Computed values

Calculations on TiFeSb (Pnma) with DFT-r2SCAN yield a resistivity times mean free path along worst axis of 54.0 ×10⁻¹⁶ Ω m².
Calculations on CaLaNi17 (R3m) with DFT-r2SCAN yield a resistivity times mean free path along worst axis of 16.6 ×10⁻¹⁶ Ω m² and a spin polarisation of current of 41 %.
Calculations on ordered Hf0.5Ti2.5C2 (C2/m) with DFT-r2SCAN yield a resistivity times mean free path along worst axis of 38.3 ×10⁻¹⁶ Ω m².
Calculations on Ba3Sr3Ag2Au (P-62m) with DFT-r2SCAN yield a resistivity times mean free path along worst axis of 40.4 ×10⁻¹⁶ Ω m² and a spin polarisation of current of -18 %.
Calculations on HfPt4Zn2In (P4/mmm) with DFT-r2SCAN yield a resistivity times mean free path along worst axis of 111 ×10⁻¹⁶ Ω m².
With DFT-r2SCAN, we obtain for Pd3Sn (Pmmn) a resistivity times mean free path along worst axis of 15.1 ×10⁻¹⁶ Ω m².
Calculations on Pd5Cu4Al (P4/mmm) with DFT-r2SCAN yield a resistivity times mean free path along worst axis of 18.2 ×10⁻¹⁶ Ω m².
With DFT-r2SCAN, we obtain for TiTa3Mn4 (P4/mmm) a resistivity times mean free path along worst axis of 13.5 ×10⁻¹⁶ Ω m² and a spin polarisation of current of -7 %.
With DFT-r2SCAN, we obtain for Zr3Au5 (P4/mmm) a resistivity times mean free path along worst axis of 40.0 ×10⁻¹⁶ Ω m² and a spin polarisation of current of -2 %.
Calculations on ordered ScIn0.25Al0.75 (Pmma) with DFT-r2SCAN yield a resistivity times mean free path along worst axis of 30.7 ×10⁻¹⁶ Ω m².
Calculations on Sc3As2P (P-3m1) with DFT-r2SCAN yield a resistivity times mean free path along worst axis of 50.1 ×10⁻¹⁶ Ω m².
Calculations on TiVMo6 (P4/mmm) with DFT-r2SCAN yield a resistivity times mean free path along worst axis of 8.23 ×10⁻¹⁶ Ω m².